r2SCAN, from the elastic constants run on CuGaSeS (space group I212121) finished: compressional wave speed in the polycrystal = 4.97 km s⁻¹, polycrystalline transverse sound velocity = 2.65 km s⁻¹, Debye characteristic temperature from elastic data = 320 K
r2SCAN run on LuHfTaN4 (space group Cmc21), (110) facet finished: surface energy = 1.71 J/m^2
HSE06 run on BaSr3Ti4O12 (space group P4/mmm) finished: heat of formation = -3.26 eV atom⁻¹
r2SCAN run on V5S8 (space group C2/m) finished: compression modulus = 55 GPa
PBEsol run on Ba3Bi2O8 (space group R-3m) finished: net magnetic moment μ = 0.00 μB/atom
r2SCAN run on Ni2TlPb2Bi4 (space group Pmn21), (012) surface, no spin finished: surface energy = 0.16 J/m^2
HSE06 run on K3MoO5 (space group R-3m) finished: theoretical minimum direct band gap = 2.63 eV, theoretical fundamental gap including spin–orbit effects = 2.62 eV
r2SCAN run on Ta2CAs2 (space group P-3m1) finished: net magnetic moment μ = 0.00 μB/atom
r2SCAN run on Cd2I2BrCl (space group Cmc21), (010) surface finished: surface energy = 0.02 J/m^2
HSE06 with spin-orbit coupling where it matters, over all directions run on SrSi4O9 (space group P-6c2) finished: conduction-band effective mass = 0.54 m_e
B3LYP run on CaMnSiO5 (space group C2/c) finished: theoretical bandgap = 3.43 eV
optB86b-vdW run on PbBi2O4 (space group I4/mmm) finished: heat of formation = -1.12 eV atom⁻¹
r2SCAN+rVV10 run on RbKY2Ti2Sn2O12 (space group P21) finished: heat of formation = -2.92 eV atom⁻¹
r2SCAN run on CaYNi4Si4 (space group P4mm) finished: compression modulus = 133 GPa
r2SCAN run on BeAl4SbAs3Te (space group Cm) finished: volume per atom = 24.1 Å³/atom
r2SCAN run on Co15AuGa16 (space group Fm-3m), (111) facet finished: surface energy = 1.57 J/m^2
r2SCAN run on Li11Ti5O16 (space group P-1) finished: modulus of elasticity in tension = 179 GPa
HSE06 run on Sc2S3 (space group P-1) finished: theoretical bandgap = 2.29 eV; vs lab value: Sc2S3 (Fddd): band gap = 2.78 eV
HSE06+D3 run on Sr5Bi2S8 (space group C2/m) finished: theoretical bandgap = 2.86 eV
HSE06 run on LaO(NO3) (space group R32) finished: theoretical minimum direct band gap = 3.28 eV, theoretical fundamental gap including spin–orbit effects = 3.18 eV
r2SCAN run on Sc5N4 (space group R-3m), (10-17) facet finished: workfunction = 2.83 eV
HSEsol run on Pb3Pt2Sn5O20 (space group Cmmm) finished: net magnetic moment μ = 0.00 μB/atom
BEEF-vdW against the same mixture relaxed again run on Ca2AgZn3As4 (space group P-3m1), compare: mixture finished: ΔE vs. competing-phase mixture (BEEF-vdW) = 48 meV/atom
r2SCAN+rVV10 run on RbAgF4 (space group I4/mcm) finished: heat of formation = -1.94 eV atom⁻¹